{"formula": "MgIr3", "sg": "Imm2", "xc": "r²SCAN", "energy of the cheapest swap of two unlike atoms [eV]": 1.70}
{"formula": "ScFePd6", "sg": "Fm-3m", "xc": "r²SCAN", "energy of the cheapest swap of two unlike atoms [eV]": -0.32}
{"formula": "ZrSnO4", "sg": "Cmmm", "xc": "r²SCAN", "energy of the cheapest swap of two unlike atoms [eV]": 0.22}
{"formula": "SrLaAl4", "sg": "F-43m", "xc": "r²SCAN", "energy of the cheapest swap of two unlike atoms [eV]": -0.25}
{"formula": "Y2Ni2Ga", "sg": "Immm", "xc": "r²SCAN", "energy of the cheapest swap of two unlike atoms [eV]": 0.80}
{"formula": "HfMoN2", "sg": "Pnma", "xc": "r²SCAN", "energy of the cheapest swap of two unlike atoms [eV]": 2.10}
{"formula": "Sr19Al9N9", "sg": "C2/m", "xc": "r2SCAN+rVV10", "energy of the cheapest swap of two unlike atoms [eV]": -1.95}
{"formula": "Ag2MgSiS4", "sg": "I-4", "case": "elements: metals", "xc": "r²SCAN", "energy of the cheapest swap of two unlike atoms [eV]": 0.39}
{"formula": "wurtzite-stannite Ag2HgSnS4", "xc": "r2SCAN+rVV10", "energy of the cheapest swap of two unlike atoms [eV]": 0.17}
{"formula": "rock-salt InAs", "sg": "Fm-3m", "xc": "r²SCAN", "energy of the cheapest swap of two unlike atoms [eV]": 0.74}
{"formula": "RbPrTe4", "sg": "P4/nbm", "xc": "r²SCAN", "energy of the cheapest swap of two unlike atoms [eV]": 2.46}
{"formula": "CuAu-ordered GaAs0.5P0.5", "xc": "r²SCAN", "energy of the cheapest swap of two unlike atoms [eV]": 2.90}